| Formula | Symmetry | System | Method | Remark | Result |
|---|---|---|---|---|---|
| zeta-niobium pentoxide | - | In replacing Nb | DD-RSH-CAM | - | acceptor ionization energy (0/-) 1.24 eV; (0/-) acceptor level below the conduction band 3.72 eV; (-/2-) double acceptor level above the valence band 2.12 eV; (-/2-) double acceptor level below the conduction band 2.85 eV |
| aluminum nitride (AlN) | - | Ir replacing Al | DD-RSH-CAM | spin-orbit coupling matters here, and is left out; less sure for a partly filled d or f shell | (2+/+) double donor level above the valence band 2.04 eV; (2+/+) double donor level below the conduction band 4.36 eV; (+/0) donor level above the valence band 2.73 eV; donor ionization energy (+/0) 3.67 eV; acceptor ionization energy (0/-) 3.60 eV; (0/-) acceptor level below the conduction band 2.80 eV |
| corundum-type gallium oxide | - | Si replacing O | HSE06 | an unsure finite-size correction; the host's gap may be too narrow | (6+/4+) transition level above the valence band 2.60 eV; (6+/4+) transition level below the conduction band 2.04 eV |
| vacancy–adatom pair (V_Mo with an adjacent H adatom) in isolated single-layer 2H-MoS2 | - | - | r²SCAN+rVV10 + spin-orbit coupling | such values missed their lab check | (-/2-) double acceptor level above the valence band 2.00 eV; (-/2-) double acceptor level below the conduction band -0.27 eV; ε(-1/-2) vs. vacuum -4.13 eV |
| 3C-SiC | F-43m | Cl on C's site | DD-RSH-CAM | - | (3+/2+) triple donor level above the valence band 1.48 eV; (3+/2+) triple donor level below the conduction band 0.97 eV; (2+/+) double donor level above the valence band 1.81 eV; (2+/+) double donor level below the conduction band 0.63 eV |
| germanium (Ge) | - | Zn interstitial defect, ground-state configuration in each charge state | DD-r²SCAN | one charge would lose its carrier to a band | (2+/+) double donor level above the valence band -0.04 eV; pressure derivative of the (+2/+1) level position above the valence-band maximum 3 meV/GPa; ∂(E_CBM − ε(+2/+1))/∂P 45 meV/GPa |
| hexagonal La2O3 | P-3m1 | Si on La's site next to interstitial O, in its lowest form at each charge | r²SCAN | the pair may not be bound; not checked against measurements | (+/-) transition level above the valence band 0.84 eV; pressure derivative of the (+1/-1) level position above the valence-band maximum -9 meV/GPa; ∂(E_CBM − ε(+1/-1))/∂P 11 meV/GPa |
| wurtzite ZnO | P63mc | Cu on Zn's site | HSE06 | less sure for a partly filled d or f shell; the host's gap may be too narrow; this method missed its lab check | (+/0) donor level above the valence band 0.20 eV; donor ionization energy (+/0) 2.34 eV |
| S_Hf in free-standing monolayer 1T-HfS2 | - | - | dielectric-dependent range-separated hybrid r²SCAN | such values missed their lab check | (0/2-) transition level above the valence band 2.30 eV; (0/2-) transition level below the conduction band 0.76 eV; ε(0/-2) vs. vacuum -5.20 eV |
| t-zirconia | - | Li replacing Zr | DD-RSH-CAM | - | (2+/-) transition level above the valence band 1.92 eV; (2+/-) transition level below the conduction band 4.75 eV; (-/3-) transition level above the valence band 2.49 eV; (-/3-) transition level below the conduction band 4.17 eV |
| ZnInGaO4 | R3m | Au on In's site | HSE06 | spin-orbit coupling matters here, and is left out; less sure for a partly filled d or f shell; the host's gap may be too narrow | acceptor ionization energy (0/-) 2.80 eV; (0/-) acceptor level below the conduction band 0.23 eV |
| zinc-blende cadmium sulfide | No. 216 | Si replacing S | DD-RSH-CAM | - | (4+/2+) transition level above the valence band 1.33 eV; (4+/2+) transition level below the conduction band 1.35 eV; (2+/0) transition level above the valence band 1.69 eV; (2+/0) transition level below the conduction band 0.99 eV; acceptor ionization energy (0/-) 2.02 eV; (0/-) acceptor level below the conduction band 0.66 eV |
| ordered Hf0.5Zr0.5O2 | No. 65 | Sc replacing Hf | DD-RSH-CAM | less sure for a partly filled d or f shell; a lower state may be missing; the carriers may be the host's own; a charge may not be stable; this method missed its lab check | (+/0) donor level above the valence band 1.07 eV; donor ionization energy (+/0) 5.38 eV |
| monoclinic HfO2 | P21/c | Si on Hf's site | r²SCAN with HSE06 band edges + a polaron self-interaction correction | a charge may not be stable; the host's gap may be too narrow; the carriers probably lie mostly on the host's atoms | (+/0) donor level above the valence band 0.96 eV; donor ionization energy (+/0) 4.73 eV |
| orthorhombic yttrium fluoride | - | Ge replacing Y | DD-RSH-CAM | the carriers may be the host's own; a charge may not be stable; the host's gap may be too wide; this method missed its lab check | (2-/3-) triple acceptor level above the valence band 11.62 eV; (2-/3-) triple acceptor level below the conduction band 1.95 eV |
| Zr monovacancy in a freestanding 1T-phase ZrSe2 monolayer | - | - | dielectric-dependent range-separated hybrid r²SCAN | one charge is never the lowest in HSE06 (negative U); such values missed their lab check | (2+/+) double donor level above the valence band 0.35 eV; (2+/+) double donor level below the conduction band 1.47 eV; ε(+2/+1) vs. vacuum -6.14 eV; (+/0) donor level above the valence band 0.06 eV; donor ionization energy (+/0) 1.76 eV; ε(+1/0) vs. vacuum -6.44 eV |